GeCO₄ [P4/nbm, No. 125] was studied in DFT-PBE, where its formation energy equals -0.6 eV per atom. Within MACE-MPA-0 (machine-learned potential), ZrTaSi₂ [R-3m, No. 166] is found to have a formation energy of -0.4 eV per atom. Within DFT-PBEsol, germanium(IV) oxide (GeO₂) [Fm-3m, No. 225] is found to have a formation energy of -1.1 eV per atom. In experiments on GeO2 (phase not stated), the formation enthalpy is -580 kJ/mol (298 K). Within DFT-PBEsol, Cd4S2SeTe [Pmmm] is found to have a formation energy of -0.4 eV per atom.